Simulation summary

According to MACE-MPA-0 (machine-learned potential), Sn₄P₇N (space group R3) has a heat of formation of 0.07 eV per atom.
At the SevenNet-0 (machine-learned potential) level, BaPtAl₂ (space group R3m) shows a heat of formation of -0.80 eV per atom.